[rev-vdW-DF2 with spin-orbit coupling] vertically stacked bilayer of ZrSSe over HfSe2 (ZrSSe ordered Se-Zr-S from below) in AbC BcA stacking, sites lettered from the bottom, anions in capitals, strained to a common lattice (remark: not checked against measurements; rough, as the gap is nearly or fully closed): theoretical band gap = 0.08 eV
[HSE06 ΔSCF on r2SCAN+rVV10 geometries] clean monoclinic HfO2(-111) slab, surface Hf atom (bonded to 6 O, and to O of the adsorbate; 1.3 Å below the adsorbate-free surface's top heavy atom) beside reacted SiMe3(OH) (split into C3H9OSi (on Hf) and H (on O)), coverage 0.76 per nm² (remark: its lab check passed, but had no case like this; its calibration, in a metal, may not carry over; other products may be lower; less sure for a transition metal in a compound): BE(Hf 4f7/2) relative to E_vac of the surface prior to adsorption (single-line experimental calibration) = 21.27 eV
[HSE06-D3(BJ)//r2SCAN+rVV10] (111)-oriented silicon in which every top surface atom carries one Cl atom, etch step (*Si)3SiCl + NH3(g) → (*Si)3Si(NH2) + HCl(g) (NH3 replacing Cl), 1.15 nm² cell (remark: not checked against measurements): E_ads of the reactant (negative if bound) = -0.12 eV, energy of reaction for infinitely separated reactants and products = 0.43 eV, energy change on forming the adsorbed products from the separated reactants = 0.16 eV, energy required to desorb the volatile reaction product = 0.27 eV
[r²SCAN] tetragonal zirconium(IV) oxide (space group P42/nmc), (101) cleavage, tetragonal structure, cut between atomic planes 1.17 Å apart, with O outermost on both sides: rigid-body separation energy E_sep at a crack opening of 1.05 Å = 1.967 J/m2, rigid-body separation energy E_sep at a crack opening of 1.4 Å = 2.307 J/m2, rigid-body separation energy E_sep at a crack opening of 1.9 Å = 2.559 J/m2, rigid-body separation energy E_sep at a crack opening of 2.6 Å = 2.701 J/m2, rigid-body separation energy E_sep at a crack opening of 3.6 Å = 2.757 J/m2, decohesion energy for complete rigid separation = 2.770 J/m2
[r²SCAN] amorphous indium-zinc oxide (1:2 In:Zn), O atom (bonded to 3 In and 1 Zn; 3.94 Å from the defect) at an O vacancy holding one H (charge +1; as H on metal; the missing O was bonded to 4 Zn; nearest metals Zn at 1.9 Å, Zn at 1.9 Å, Zn at 2.0 Å, Zn at 2.5 Å and Zn at 3.5 Å) (remark: not checked against measurements; a learned potential made the glass; without the cell's charged background, about 0.2 eV higher per unit of positive charge; with the core hole its sign may differ): initial-state contribution to the O 1s binding energy shift from the average over O atoms in the defect-free film = -0.03 eV, initial-state O 1s core-level binding energy shift relative to the same atom in the defect-free structure = 0.04 eV
[r2SCAN+rVV10//rev-vdW-DF2] CHOH on CO/Ru(10-15) at a precoverage of 8.9 CO/nm², 1.35 nm² cell (remark: the same calculation in rev-vdW-DF2 missed its lab check on clean surfaces; the search may have missed a lower arrangement of the layer): E_form (ref. CH4(g), H2O(g), H2(g)) = 1.26 eV, change in adsorption energy relative to the clean surface (positive = weaker binding) = 0.35 eV
[RPBE ΔSCF on r2SCAN+rVV10 geometries] clean (001)-oriented C54 TiSi2 surface, F atom (bonded to C, and to Ti of the surface; one of 2 alike) of intact adsorbed CF2, coverage 0.64 per nm² (remark: not checked against measurements; the thin slab distorts; the surface is metastable, as it has a lower form; at best metastable, as a reacted form is lower): F 1s binding energy shift relative to F bonded to C in gas-phase CF2 (work function of the adsorbate-free surface added) = -5.65 eV
[ωB97M-V//ωB97X-D3(BJ)] gas-phase silylation Ni(Me-amd)2 + SiH4 → Ni(Me-amd)(SiH3) + HMe-amd, HMe-amd: N,N'-dimethylacetamidine, Me-amd: N,N'-dimethylacetamidinate (remark: not checked against measurements): ΔrH(298 K) = 111.6 kJ/mol, Gibbs free energy of reaction at 100 °C and 1 bar = 81.6 kJ/mol, Gibbs free energy of reaction at 200 °C and 1 bar = 72.6 kJ/mol, Gibbs free energy of reaction at 300 °C and 1 bar = 63.3 kJ/mol, Gibbs free energy of reaction at 400 °C and 1 bar = 53.8 kJ/mol
[r2SCAN on HSE06 geometries] germanium, P on a lattice site paired with Bi on a lattice site (P_Ge–Bi_Ge), at the measured lattice, charge +1, spin 1/2, about Cs symmetry, nucleus: Ge with 4 Ge at 2.44 to 2.45 Å, 8.35 Å from the atom with the most spin, mean of 2 alike (remark: this charge is never the stable one): integrated spin magnetization in the atom's Voronoi volume = 0.019 electrons
[GGA-PBEsol] diffusion of the pair of substitutional Mn and a vacancy on Al sites along the Σ3 (112)[1-10] symmetric tilt grain boundary in L12 Al3Sc (remark: not checked against measurements): migration energy barrier in the [1-10] direction = 1.58 eV, migration energy barrier in the [11-1] direction = 1.37 eV, lowest-direction migration energy relative to bulk = 0.17 eV, migration barrier in the easiest direction minus the bulk's, plus the segregation energy = -0.36 eV
[optB88-vdW on rev-vdW-DF2 geometries] clean (110) facet of RuAl, ordered monolayer of the phosphonic acid C2H7O3P (R-PO(OH)2 → RPO3H* + ½ H2, R = ethyl), 3.99 molecules per nm², 1 per cell (remark: not checked against measurements; r2SCAN+rVV10's magnetism here may be an artefact; noisy by about 0.05 eV): work function of the bare surface = 4.91 eV
[r²SCAN] cubic yttrium sesquioxide, Si dopant on an Y site paired with a Ge dopant on an Y site (Si_Y–Ge_Y), charge 0, on the Y site with 6 O at 2.25 to 2.33 Å and the Y site with 6 O at 2.28 Å (remark: such values missed their lab check): oxygen 1s initial-state core-level shift (CLS) in binding energy with respect to the pristine crystal, for the one atom with the lower value among 2 inequivalent types 3.6 Å from the center of the defect = -0.60 eV, initial-state O 1s core-level binding energy shift relative to the pristine crystal for an atom 3.6 Å from the defect center (higher value of 2 inequivalent site types at that distance) = 0.76 eV, defect-induced change in the 1s binding energy of one oxygen atom 3.8 Å from the center of the defect (initial-state model, relative to the perfect crystal) = 0.39 eV, defect-induced change in the 1s binding energy of one oxygen atom 4.4 Å from the center of the defect (initial-state model, relative to the perfect crystal) = -0.74 eV